Calculated properties

triclinic Ga3In3P2Sb3As (P1, no. 1) was studied in GGA-PBEsol, where its V/N equals 27 Å3/atom.
Within r²SCAN, trigonal NbTa2Hf9O3 (P-3m1, no. 164) (ε_[0001] = -1.5%, uniaxial) is found to have a V/N of 17 Å3/atom.
Within GGA-PBEsol, trigonal Zn3Sn3Se5Te (P3m1, no. 156) is found to have a V/N of 23 Å3/atom.
rhombohedral W2Ti2C3 (R-3m, no. 166) was studied in r²SCAN, where its V/N equals 11 Å3/atom.
Within MACE-MPA-0 (machine-learned potential), tetragonal Zn2Ag5 (I4/mmm, no. 139) is found to have a V/N of 17 Å3/atom.
monoclinic Cd5ZnBe2S8 (C2, no. 5) was studied in HSE, where its V/N equals 21 Å3/atom.
Within PET-OMAD-S (machine-learned potential), trigonal Ga4In3BAs8 (P3m1, no. 156) is found to have a V/N of 24 Å3/atom.
orthorhombic TaNaLi2Se2S2 (Fmm2, no. 42) was studied in PET-MAD-S 1.6 (machine-learned potential), where its V/N equals 25 Å3/atom.